polar orthorhombic (Pca21) Hf0.5Zr0.5O2 with Si on 3.12% of the cation sites and uncompensated vacancies on 1.56% of the O sites, stress-free, one quasi-random Zr16Hf15SiO63 cell, uniform polarization reversal with oxygen crossing the cation planes, through Pbcm by GGA-PBEsol (remark: the same calculation in r2SCAN+rVV10 missed its lab check; real films switch at far lower fields) => intrinsic coercive field from the maximum slope of the switching path, forward 16.1 MV/cm, intrinsic Ec from the steepest slope of the path (backward) 15.1 MV/cm